DFT results

At the SevenNet-l3i5 (machine-learned potential) level, TiW2Mn (P4/nmm) (-1.2% biaxial strain in the (001) plane) shows an energy relative to the unstrained structure of 2.872 meV atom⁻¹ and an average of the two in-plane principal stresses (tension taken as positive) of -2.512 GPa.
At the SevenNet-l3i5 (machine-learned potential) level, C2 Cr3 Mo2 (No. 12) ([100] axis strained uniaxially by -1.2%) shows an energy relative to the unstrained structure of 1.227 meV atom⁻¹ and an axial stress under uniaxial loading (tensile positive) of -3.148 GPa.
According to r2SCAN+D3(BJ)-ATM, Rb2 Sb2 Si1 (No. 72) (ε_biax = -0.5% in the (010) plane) has an energy relative to the unstrained structure of 0.300 meV atom⁻¹ and an average of the two in-plane principal stresses (tension taken as positive) of -0.254 GPa.
At the BEEF-vdW level, As6 Ga1 In6 Sb1 (No. 160) (ε_biax = +2.4% in the (0001) plane) shows an energy relative to the unstrained structure of 9.564 meV atom⁻¹ and an average of the two in-plane principal stresses (tension taken as positive) of 2.038 GPa.